Computed values

Formula, Case, Method, Remark, Lower limit of log10 of the uptake rate on Mo(110) over that on H-terminated cristobalite (250 °C), Lower limit of log10 of the uptake rate on Mo(110) over that on H-terminated cristobalite (400 °C), Lower limit of log10 of the uptake rate on Mo(110) over that on H-terminated cristobalite (550 °C), Upper limit of log10 of the uptake rate on Mo(110) over that on H-terminated cristobalite (250 °C), Upper limit of log10 of the uptake rate on Mo(110) over that on H-terminated cristobalite (400 °C), Upper limit of log10 of the uptake rate on Mo(110) over that on H-terminated cristobalite (550 °C)
bare Mo(110) versus α-cristobalite SiO2(101) with 4.9 Si-H per nm², "initial uptake of MoCl5 after the inhibitor (dimethylamino)trimethylsilane (100 Pa; a layer with a one-molecule gap in each cell wherever it stays), p_precursor = 10 Pa", transition-state theory on r2SCAN+rVV10 (no better than guessing on published processes), "this method missed its lab check on sticking probabilities; first steps on ideal surfaces, not a film's selectivity; the limits are for a further step that takes 1 s or no time; this approach missed its lab check on selectivity; uptake on Mo(110) may be too high", 9, 8, 7.4, 13.2, 11.3, 10.1